Calculated properties

Within PBEsol, Co1 Mn1 Ni1 Zn1 in No. 216 is found to have a bulk elastic modulus of 196 GPa. Ni2 P2 Zr1 in No. 164 was studied in WC (remark: doubtful: the average over energy may be far from the value at the Fermi level itself, and can even change the other way), where its average DOS within approximately ±0.2 eV of the Fermi level equals 0.730 states/eV per atom.